a shorted FeCAP made of (001)-oriented Pca21 Hf$_{0.5}$Zr$_{0.5}$O$_{2}$ and (111)-oriented, tantalum-terminated TaN electrodes (8 cation planes thick, ordered alloy, rock-salt TaN strained to fit the film, abrupt single-domain model, polarization counted from cubic fluorite, with 1/2 O added and 1/2 H added for each outermost cation at its top interface, polarized away from the top interface, at the interface that the polarization points away from) was studied in r2SCAN+rVV10 (remark: not checked against measurements; an electrode reconstructed), where its 2D density of H(film)···Ta(electrode) close contacts equals 5.0 per nm², its shortest contact distance between film H and electrode Ta atoms equals 1.83 Å, its average H–Ta contact length (H in the film, Ta in the electrode) equals 1.93 Å, its 2D density of O(film)···Ta(electrode) close contacts equals 32.8 per nm², its shortest contact distance between film O and electrode Ta atoms equals 2.06 Å and its average O–Ta contact length (O in the film, Ta in the electrode) equals 2.19 Å.